{"compound": "rhodium silicide (RhSi)", "space_group": "P2_1/c", "system": "uniaxial strain ε = -2.4% along [001]", "method": "PBE", "distance from Si to its farthest first-shell neighbor [Å]": 2.832, "average strain perpendicular to the loading direction [%]": 0.493}
{"compound": "Ru3MoZr2Si3", "space_group": "Amm2", "system": "+1.5% isotropic strain within the (001) plane", "method": "r2SCAN", "distance from Si to its farthest first-shell neighbor [Å]": 2.806, "(001) out-of-plane strain [%]": -1.297}
{"compound": "Sn2GeSiO8", "space_group": "Cmm2", "system": "-2.4% isotropic strain within the (010) plane", "method": "PBEsol", "distance from Si to its farthest first-shell neighbor [Å]": 1.873, "(010) out-of-plane strain [%]": 0.946}
{"compound": "orthorhombic tridymite (SiO2)", "space_group": "C2221", "system": "-1.5% uniaxial strain along [010]", "method": "PBEsol", "distance from Si to its farthest first-shell neighbor [Å]": 1.621, "average strain perpendicular to the loading direction [%]": 0.491}
{"compound": "SiCO4", "space_group": "C222_1", "method": "PBEsol", "distance from Si to its farthest first-shell neighbor [Å]": 1.638}
{"compound": "VTiGe2Si2", "space_group": "F222", "system": "uniaxial strain ε = -1.6% along [100]", "method": "PBE", "distance from Si to its farthest first-shell neighbor [Å]": 2.824, "average strain perpendicular to the loading direction [%]": 0.268}
{"compound": "Ti2SiGeN4O2", "space_group": "P1", "system": "-0.5% biaxial strain in the (001) plane", "method": "PBEsol", "distance from Si to its farthest first-shell neighbor [Å]": 1.748, "(001) out-of-plane strain [%]": 0.474}
{"compound": "ZnSiSe3", "space_group": "Cm", "system": "at p = 1.5 GPa", "method": "rVV10", "distance from Si to its farthest first-shell neighbor [Å]": 2.529, "change in cell volume [%]": -5.207}